Simulation summary

Crystal & System & Theory & Remark & E$_{a}$(vacancy hop) − E$_{a}$(Pd self-hop), from barrier difference minus vacancy binding [eV] \\
\hline
substitutional Au on the Pd site in amorphous Pd$_{78}$Cu$_{6}$Si$_{16}$ & arithmetic mean over sites & RPBE on r2SCAN geometries & the same calculation in r2SCAN missed its lab check; a learned potential made the glass; some hops end in hardly any well; sites were chosen for an easy hop of the host's atom & -0.16 \\
substitutional Hg on the Pd site in amorphous Pd$_{78}$Cu$_{6}$Si$_{16}$ & arithmetic mean over sites & DFT (r2SCAN) & this method missed its lab check; a learned potential made the glass; only 2 sites gave a value; sites were chosen for an easy hop of the host's atom & -0.30 \\
substitutional Bi on the Pd site in amorphous Pd$_{78}$Cu$_{6}$Si$_{16}$ & arithmetic mean over sites & DFT (r2SCAN) & this method missed its lab check; a learned potential made the glass; only 1 site gave a value; sites were chosen for an easy hop of the host's atom & -0.14 \\
substitutional Ir on the Pd site in amorphous Pd$_{80}$Si$_{20}$ & arithmetic mean over sites & RPBE on r2SCAN geometries & the same calculation in r2SCAN missed its lab check; a learned potential made the glass; other atoms move most in some hops; some hops don't start from their lowest state; some hops differ from the host atom's; sites were chosen for an easy hop of the host's atom & 0.08 \\